Simulation summary

AlFeMnMoV (R3m); DFT-r2SCAN; mean V spin magnetic moment including the spin polarization it induces: 1.03 μ_B; mean Mn spin magnetic moment including the spin polarization it induces: 2.88 μ_B; mean Fe spin magnetic moment including the spin polarization it induces: 2.45 μ_B
La6SiP2S3 (C2/m); r2SCAN+rVV10; single-crystal elastic constant C11: 170 GPa; single-crystal elastic constant C12: 28.8 GPa; single-crystal elastic constant C13: 31.8 GPa; single-crystal elastic constant C22: 136 GPa; single-crystal elastic constant C23: 70.4 GPa; single-crystal elastic constant C33: 129 GPa
PbB4S7 (Pmn21); DFT-r2SCAN; shortest B–S bond length: 1.89 Å; shortest Pb–S bond length: 2.89 Å
Ga3Ni4Sc2 (Cmce); DFT-r2SCAN; number of 4p electrons per gallium atom in filled states: 2.6; mean energy of the filled gallium 4p states measured from the Fermi level: -3.47 eV